According to DFT (r2SCAN), Ti₄Ga₃ intermetallic in P6/mmm has a phonon-limited basal-plane resistivity at room temperature of 24.51 μΩ·cm, a phonon resistivity ρ_ph parallel to c at room temperature of 10.54 μΩ·cm, an electron-phonon interaction constant lambda of 0.200 and an electron mean free path at room temperature of 11.40 nm.

At the DFT (r2SCAN) level, Sr₂ZnAl intermetallic in R3m shows a phonon-limited basal-plane resistivity at room temperature of 32.91 μΩ·cm, a phonon resistivity ρ_ph parallel to c at room temperature of 55.38 μΩ·cm, an electron-phonon interaction constant lambda of 0.394 and an electron mean free path at room temperature of 5.056 nm.